Simulation summary

DFT (r2SCAN) run on monoclinic HfO2 (P21/c), interstitial W, charge +2 finished: partial charge q from Bader analysis of one Hf atom 2.8 Å away from the defect center, the higher in signed value of 2 types there = 2.59 e, Hf Bader charge averaged over 2 atoms located 2.9 Å from the center of the defect = 2.58 e, QTAIM charge of a single O atom 3.2 Å away from the defect centre = -1.36 e, QTAIM charge of a single Hf atom 3.3 Å away from the defect centre = 2.65 e, QTAIM charge of a single Hf atom 3.4 Å away from the defect centre = 2.66 e, QTAIM charge of a single O atom 4.1 Å away from the defect centre = -1.29 e